{"compound": "GeP", "space_group": "R-3m", "system": "ultrathin sheet, 4 layers", "method": "HISS", "electron affinity [eV]": 4.58}
{"compound": "Al5AsTe4", "space_group": "Immm", "method": "PET-OMAD-S (machine-learned potential)", "formation energy [eV per atom]": -0.24}
{"compound": "Ni2Si", "space_group": "P-62m", "method": "PBEsol", "bulk modulus [GPa]": 221, "measured": "Ni2Si (orthorhombic Pbnm, Pnma): bulk modulus 147 GPa (x-ray diffraction)"}
{"compound": "Rh2Pd7", "space_group": "P-31m", "system": "neutral Rh on the Pd site (next to 6 Pd and 6 Rh), 27-atom cell", "method": "PBEsol", "density of states within about 0.4 eV of the Fermi level [states/eV per atom]": 1.708}
{"compound": "Sc4CSe3", "space_group": "Cmmm", "method": "HISS", "theoretical band gap [eV]": 0.00}
{"compound": "AuTe2Cl", "space_group": "Cm", "system": "(010) face, 4.0 Å film", "method": "PBEsol", "electron affinity [eV]": 5.39}
{"compound": "Rb2UO4", "space_group": "I4/mmm", "method": "HSE06", "theoretical smallest direct gap [eV]": 4.033}
{"compound": "ScRhNi4", "space_group": "F-43m", "system": "neutral Sc vacancy, 24-atom cell", "method": "HSE06", "remark": "doubtful: the cells may be in different spin or electronic states, so their differences needn't come from the stated change", "density of states within about 0.4 eV of the Fermi level [states/eV per atom]": 0.399, "spin polarisation near the Fermi level [%]": -37.05, "net spin moment of the cell [μB]": 14.84, "largest spin moment on one atom [μB]": 0.973}
{"compound": "Pb6Se5Te", "space_group": "P-3m1", "system": "(10-10) face, 3.8 Å film", "method": "HSEsol", "electron affinity [eV]": 3.64}
{"compound": "Sr6V4AsO15", "space_group": "R3m", "method": "vdW-DF-cx", "largest spin moment on one atom [μB]": 0.648}
{"compound": "SrMg2Sn2", "space_group": "Cmme", "system": "Ge on the Sn site (4-fold site), 1 in 12", "method": "PBEsol", "substitution energy [eV]": 0.17}
{"compound": "HfZr3O", "space_group": "R-3m", "system": "S substituting for O, 1 in 7", "method": "HSE12", "density of states within about 0.4 eV of the Fermi level [states/eV per atom]": 0.463}
{"compound": "TiCo2Al", "system": "(100) film, about 9 Å thick (on the ordered crystal's own axes)", "method": "MS0", "theoretical band gap [eV]": 0.00}
{"compound": "FeCoSb4", "space_group": "P2/m", "method": "r²SCAN", "magnetic moment [μB per atom]": 0.17}
{"compound": "Sc3RuCoGa4", "space_group": "P3", "system": "neutral Co interstitial, 27-atom cell, from the pure elements", "method": "PET-OMat-S (machine-learned potential)", "formation energy [eV]": 1.55}
{"compound": "Hf2Ti3Nb3C4", "space_group": "P3m1", "system": "neutral Hf vacancy (next to 6 Hf, 3 Nb and 3 Ti), 48-atom cell, from the pure elements", "method": "r2SCAN+SOC", "remark": "doubtful: it includes the strain energy of another functional's geometry", "formation energy [eV]": 2.53}
{"compound": "CsRb4Br5", "space_group": "I4/mmm", "system": "(110) surface, 3.5 Å film", "method": "r²SCAN", "electron affinity [eV]": 0.99}
{"compound": "RbAuCl4", "space_group": "C2/c", "system": "Pt on the Au site, 1 in 6", "method": "HSE06", "lattice constant a [Å]": 12.78, "lattice constant b [Å]": 5.987, "lattice constant c [Å]": 10.28, "mean distance from the doped site to its 4 nearest neighbours [Å]": 2.264, "change in volume per atom [%]": 0.253}
{"compound": "Nb3Au", "space_group": "P4/mmm", "system": "(110) face, 4.8 Å film", "method": "r²SCAN", "work function [eV]": 4.28}
{"compound": "ScIrGa2", "space_group": "Cmcm", "system": "(110) surface, 11.5 Å film", "method": "r²SCAN", "work function [eV]": 3.53}
{"compound": "CuInSn", "space_group": "F-43m", "method": "PET-OMAD-S (machine-learned potential)", "longitudinal speed of sound in a polycrystal [km/s]": 3.386, "transverse speed of sound in a polycrystal [km/s]": 1.539, "elastic Debye temperature [K]": 187.3}
{"compound": "HfMnPd6", "space_group": "P4/mmm", "system": "neutral Pd on the Mn site, 32-atom cell", "method": "r²SCAN", "density of states within about 0.4 eV of the Fermi level [states/eV per atom]": 0.727, "spin polarisation near the Fermi level [%]": -2.48, "net spin moment of the cell [μB]": 13.62, "largest spin moment on one atom [μB]": 4.354}
{"compound": "PtPdS4", "space_group": "P2_1/c", "system": "neutral S vacancy (next to 2 Pd and 1 S), 24-atom cell, from the pure elements", "method": "r2SCAN+rVV10", "formation energy [eV]": 2.32}
{"compound": "Rh2PdAl3", "space_group": "P4/mmm", "system": "Hg on the Al site (8-fold site), 16.7% Hg", "method": "rSCAN", "density of states within about 0.4 eV of the Fermi level [states/eV per atom]": 0.296}
{"compound": "H2Pb3O3I2", "space_group": "P-1", "system": "neutral I vacancy (1-fold site), 40-atom cell, from the pure elements", "method": "r2SCAN+rVV10", "formation energy [eV]": 3.15}
{"compound": "K2InBiCl6", "space_group": "R3", "system": "Ba substituting for K (site 2 of 2), 1 in 8", "method": "PBEsol", "remark": "doubtful", "net spin moment of the cell [μB]": 0.247, "largest spin moment on one atom [μB]": 0.049}
{"compound": "RbMgBiCl6", "space_group": "P312", "system": "neutral H in an interstitial position, 27-atom cell", "method": "LDA", "theoretical widest gap near the Fermi level [eV]": 2.453, "theoretical gap between filled and empty levels [eV]": 0.515}
{"compound": "V5GaAl2", "space_group": "I4/mmm", "system": "(100) surface, 9.1 Å film", "method": "PBEsol", "density of states within about 0.2 eV of the Fermi level [states/eV per atom]": 0.886}
{"compound": "Sr2GeS4", "space_group": "Fddd", "method": "HSE06", "volume [Å³ per atom]": 28.0}
{"compound": "Mg3PtPd2Ga3", "space_group": "P-62m", "system": "(10-10) face, 18.0 Å film", "method": "r²SCAN", "work function [eV]": 4.05}
{"compound": "Fe2Co3Pt4", "space_group": "C2/m", "system": "Mn substituting for Fe, 25% Mn", "method": "PBEsol", "density of states within about 0.4 eV of the Fermi level [states/eV per atom]": 1.063, "spin polarisation near the Fermi level [%]": -34.19, "net spin moment of the cell [μB]": 24.92, "largest spin moment on one atom [μB]": 3.243}
{"compound": "Cs2CuMnI5Cl", "space_group": "Fmm2", "method": "r²SCAN", "hole mass (harmonic mean over directions) [m_e]": 1.012, "largest spin moment on one atom [μB]": 4.094}